First-principles data

formula, space group, case, experiment, functional, remark, result
Mg2SnGeO6, No. 146, -, -, LDA, doubtful: it includes the strain energy of another functional's geometry, formation energy per atom -2.45 eV/atom
Mg4SnGeO8, No. 216, -, -, RS-DDH, -, calculated energy gap 5.62 eV
HfCoNiSi2, I-4m2, -, -, PET-OMat-S (machine-learned potential), -, "C44 96.21 GPa; Poisson's ratio (Hill) 0.303; longitudinal sound velocity vl (polycrystalline) 5.742 km/s; speed of sound (shear waves, polycrystal) 3.054 km/s; elastic-constant Debye temperature TD 427.4 K"
V2FeW, No. 123, -, -, WC, -, mean atomic volume 13.0 Å3/atom
CsCl-type ScPt, -, -, -, PBEsol, -, compression modulus 152 GPa
Cs2ZnO2, No. 139, -, -, PBEsol+D3(BJ), -, mean atomic volume 23.9 Å3/atom
YInS2, No. 166, -, -, PET-OMAD-S (machine-learned potential), -, softest optical mode frequency at q = 0 (negative if unstable) 48.62 1/cm
NbVN2, No. 44, uniaxially strained by -1.2% along [001], -, SevenNet-l3i5 (machine-learned potential), -, mean atomic volume 10.0 Å3/atom
chalcopyrite CdSiP2, -, -, "formation enthalpy -108.8 kJ/mol, or -0.2819 eV/atom", PBEsol, -, formation energy per atom -0.20 eV/atom
In2Ga3P2As3, No. 44, (001) in-plane biaxial strain of +1%, -, HSE06, -, calculated energy gap 1.05 eV
SrPbF6, R-3m, on the lattice of SrGeF6, -, r2SCAN, without LO-TO splitting, highest Γ-point phonon frequency 669 1/cm
CdZn3Se4, P-4m2, -, -, r2SCAN, -, softest optical mode frequency at q = 0 (negative if unstable) 44.89 1/cm
MgIn2ZrN4, No. 121, -, -, PBEsol, -, softest optical mode frequency at q = 0 (negative if unstable) 128.2 1/cm; mean high-frequency relative permittivity 6.708; long-wavelength refractive index n∞ averaged over polarisation directions 2.590; birefringence (ne − no) 0.037
Zr3Se4TeS, No. 8, -, -, N12-SX, -, calculated energy gap 0.87 eV
Ti3Cr2, No. 166, -, -, LDA, -, formation energy per atom -0.01 eV/atom
cubic pyrochlore Ca2Ta2O7, -, -, -, PBEsol, -, softest optical mode frequency at q = 0 (negative if unstable) 51.69 1/cm; mean high-frequency relative permittivity 4.928; long-wavelength refractive index n∞ averaged over polarisation directions 2.220; birefringence (ne − no) 0.000